Simulation summary

formula	symmetry	system	method	remark	result
beta-Si₃N₄	-	hafnium on the silicon site (Hf_Si), M_tot = 0 μ_B at q = 0, M_tot = 1 μ_B at q = -1	DD-r2SCAN + one-dimensional multiphonon theory with HSE06 coupling	near or past the s-wave limit, so it only shows fast capture; such values missed their lab check badly, and real capture can be far faster	direct non-radiative multiphonon capture cross-section for electrons at 300 K, defect initially in charge state 0 1.3e-15 cm²
InGaZnO4	P2/m	Rh on Ga's site, with its cations ordered, net spin 1 μB at charge +1 and 2 μB at charge 0	DD-r2SCAN + one-dimensional multiphonon theory with HSE06 coupling	from an extrapolated curve; such values missed their lab check badly, and real capture can be far faster	direct non-radiative multiphonon capture cross-section for holes at 300 K, defect initially in charge state 0 3.2e-18 cm²
monoclinic HfO2	P21/c	Ni on Hf's site, net spin 2 μB at charge -2 and 1 μB at charge -3	HISS + one-dimensional multiphonon theory with HSE06 coupling	a lower electronic state was found; the carrier changes its orbital on the way; one vibration describes it poorly; such values missed their lab check badly, and real capture can be far faster	direct non-radiative multiphonon capture cross-section for electrons at 300 K, defect initially in charge state -2 1.4e-23 cm²
wurtzite GaN	P63mc	Ag on Ga's site, net spin 1 μB at charge -1 and 0 μB at charge -2, in a metastable form at charge -1	DD-r2SCAN + one-dimensional multiphonon theory with HSE06 coupling	from an extrapolated curve; other routes probably dominate; depends on where the coupling is taken; such values missed their lab check badly, and real capture can be far faster	direct non-radiative multiphonon capture cross-section for holes at 300 K, defect initially in charge state -2 2.8e-23 cm²
quartz (SiO₂)	P3₂21	arsenic–hydrogen defect pair (As_Si–Hᵢ), net spin moment: 1 μB for charge -1, 0 μB for charge -2, metastable defect configuration for charge -1	HSE06 + one-dimensional multiphonon theory	one charge is never the lowest (negative U); the pair isn't bound at some charges; the repulsion is overstated; depends on where the coupling is taken; such values missed their lab check badly, and real capture can be far faster	direct non-radiative multiphonon capture cross-section for electrons at 300 K, defect initially in charge state -1 2.8e-22 cm²; direct non-radiative multiphonon capture cross-section for electrons at 150 K, defect initially in charge state -1 1.2e-23 cm²; direct non-radiative multiphonon capture cross-section for electrons at 450 K, defect initially in charge state -1 1.2e-21 cm²; Cn (300 K, direct multiphonon capture, defect charge q = -1 before capture) 4.7e-15 cm³/s; thermal activation energy of σn near 300 K, electron capture at q = -1 0.10 eV
4H-SiC	-	interstitial rhodium atom (Rhᵢ), net spin moment: 2 μB for charge +1, 1 μB for charge 0, metastable defect configuration for charge +1	HSE06 + one-dimensional multiphonon theory	the carrier changes its orbital on the way; from an extrapolated curve; such values missed their lab check badly, and real capture can be far faster	direct non-radiative multiphonon capture cross-section for holes at 300 K, defect initially in charge state 0 4.9e-18 cm²; direct non-radiative multiphonon capture cross-section for holes at 150 K, defect initially in charge state 0 4.6e-18 cm²; direct non-radiative multiphonon capture cross-section for holes at 450 K, defect initially in charge state 0 6e-18 cm²; direct multiphonon hole capture coefficient at 300 K for the defect in charge state 0 4.5e-11 cm³/s; activation energy of the hole capture cross section near 300 K for charge state 0 0.01 eV
diamond cubic Si	Fd-3m	interstitial Re, net spin 0 μB at charge +1 and 1 μB at charge 0	HSE06 + one-dimensional multiphonon theory	from an extrapolated curve; other routes probably dominate; such values missed their lab check badly, and real capture can be far faster	direct non-radiative multiphonon capture cross-section for electrons at 300 K, defect initially in charge state +1 3.4e-22 cm²; direct non-radiative multiphonon capture cross-section for electrons at 150 K, defect initially in charge state +1 4.7e-23 cm²; direct non-radiative multiphonon capture cross-section for electrons at 450 K, defect initially in charge state +1 2.3e-21 cm²; Cn (300 K, direct multiphonon capture, defect charge q = +1 before capture) 7e-15 cm³/s; thermal activation energy of σn near 300 K, electron capture at q = +1 0.11 eV
CuAu-I ordered InGaAs₂	P-4m2	platinum on the gallium site (Pt_Ga), M_tot = 0 μ_B at q = +1, M_tot = 1 μ_B at q = 0	DD-r2SCAN + one-dimensional multiphonon theory with HSE06 coupling	the spin is unsure; such values missed their lab check badly, and real capture can be far faster	direct non-radiative multiphonon capture cross-section for holes at 300 K, defect initially in charge state 0 5.5e-15 cm²